Simulation summary

| Compound | Space group | Case | Method | Result |
|---|---|---|---|---|
| Cu₂H₂OS | Pm, #6 | +0.8% biaxial strain parallel to (001) | DFT (PBE) | d_max from Cu to its first coordination shell 2.351 Å; ε⊥ (normal to the (001) plane) -1.298 % |
| Ag₂CuSn | Pmm2, #25 | -0.5% uniaxial deformation along [001] | DFT (r2SCAN) | d_max from Cu to its first coordination shell 3.017 Å; average transverse strain 0.193 % |
| Pd3Cu | Cmmm | +1.6% biaxial strain in the (001) plane | DFT (PBEsol) | d_max from Cu to its first coordination shell 2.727 Å; ε⊥ (normal to the (001) plane) -1.298 % |
| Ag5CuSn2 | Pmm2 | - | DFT (PBE) | d_max from Cu to its first coordination shell 3.040 Å |
| CoNiCu | Imm2, #44 | +3% biaxial strain parallel to (100) | DFT (PBEsol) | d_max from Cu to its first coordination shell 2.540 Å; ε⊥ (normal to the (100) plane) -1.779 % |
| AgCu₂Al₃ | Fmm2, #42 | -0.8% biaxial strain parallel to (001) | DFT (r2SCAN) | d_max from Cu to its first coordination shell 2.717 Å; ε⊥ (normal to the (001) plane) 0.864 % |
| Cu₂FeSiTe₄ | Fmm2, #42 | - | DFT (PBEsol) | d_max from Cu to its first coordination shell 2.530 Å |
| PtAgCuAl | Pmmm, #47 | P = 6 GPa | DFT (PBEsol) | d_max from Cu to its first coordination shell 2.786 Å; ΔV/V0 -3.220 % |
| Cu6SnSi | Pmm2 | - | DFT (PBEsol) | d_max from Cu to its first coordination shell 2.982 Å |
| CuGaPCl | I2₁2₁2₁, #24 | - | DFT (PBEsol) | d_max from Cu to its first coordination shell 2.200 Å |
| Pt₃NiCu₈ | Pmmm, #47 | +0.75% uniaxial deformation along [100] | DFT (PBEsol) | d_max from Cu to its first coordination shell 2.608 Å; average transverse strain -0.306 % |
| CuMn₂BiSe₄ | Cm, #8 | +1% uniaxial deformation along [010] | DFT (PBEsol) | d_max from Cu to its first coordination shell 2.431 Å; average transverse strain -0.348 % |